First-principles data

We ran r2SCAN on double perovskite Sr2CaMoO6 and found that its change of the gap with temperature near 300 K at a fixed lattice, with r2SCAN's phonons is -0.769 meV/K.
When 2H-CuScO2 in P63/mmc is calculated with r2SCAN, the change of the gap with temperature near 300 K at a fixed lattice, with r2SCAN's phonons is -0.418 meV/K.